According to HSE06 hybrid DFT, Hg₂SnF₆ (P1̄) has a computed E_gap of 3.39 eV. According to r2SCAN meta-GGA, ScMoZn₄ (F4̄3m) has a computed E_gap of 0.00 eV.